DFT results

When PtScZn (Cmcm) (r2SCAN structure, axes a < c < b) is calculated with r2SCAN + SOC + Boltzmann transport with a constant relaxation time (remark: the same calculation in r2SCAN missed its lab check on Hall coefficients for a constant mean free path; a component's sign depends on the scattering that is assumed), the ordinary RH at 295 K (H ∥ a, low-field limit, negative if electron-like) is 0.044 ×10⁻¹⁰ m³/C, the ordinary RH at 295 K (H ∥ b, low-field limit, negative if electron-like) is 0.170 ×10⁻¹⁰ m³/C, the RH (ordinary, B → 0, B ∥ c, T = 295 K, negative if electron-like) is -1.69 ×10⁻¹⁰ m³/C and the direction-averaged initial slope dρ_H/dB of the ordinary Hall resistivity at 295 K (negative if electron-like) is -0.490 ×10⁻¹⁰ m³/C.
We ran r2SCAN + SOC + Boltzmann transport with a constant relaxation time on Al3NiY (Pnma) (r2SCAN structure, axes b < a < c) (remark: the same calculation in r2SCAN missed its lab check on Hall coefficients for a constant mean free path; a component's sign depends on the scattering that is assumed; so anisotropic that a polycrystal's value can lie far from the mean) and found that its ordinary RH at 295 K (H ∥ a, low-field limit, negative if electron-like) is 4.53 ×10⁻¹⁰ m³/C, its ordinary RH at 295 K (H ∥ b, low-field limit, negative if electron-like) is 5.17 ×10⁻¹⁰ m³/C, its RH (ordinary, B → 0, B ∥ c, T = 295 K, negative if electron-like) is 1.37 ×10⁻¹⁰ m³/C and its direction-averaged initial slope dρ_H/dB of the ordinary Hall resistivity at 295 K (negative if electron-like) is 3.69 ×10⁻¹⁰ m³/C.
We ran HSE06 + Boltzmann transport with a constant relaxation time on AsRh2 (Fm-3m) (r2SCAN structure) (remark: the same calculation in r2SCAN missed its lab check on Hall coefficients for a constant mean free path) and found that its ordinary Hall effect (OHE) coefficient at 295 K (weak field, negative for electrons) is 2.25 ×10⁻¹⁰ m³/C.
When Cd7Sc (Cmcm) (r2SCAN structure, axes a < c < b) is calculated with r2SCAN + Boltzmann transport with a constant relaxation time (remark: this method missed its lab check on Hall coefficients for a constant mean free path; the mean Hall coefficient's sign depends on the scattering that is assumed), the ordinary RH at 295 K (H ∥ a, low-field limit, negative if electron-like) is -2.14 ×10⁻¹⁰ m³/C, the ordinary RH at 295 K (H ∥ b, low-field limit, negative if electron-like) is -3.10 ×10⁻¹⁰ m³/C, the RH (ordinary, B → 0, B ∥ c, T = 295 K, negative if electron-like) is -3.85 ×10⁻¹⁰ m³/C and the direction-averaged initial slope dρ_H/dB of the ordinary Hall resistivity at 295 K (negative if electron-like) is -3.03 ×10⁻¹⁰ m³/C.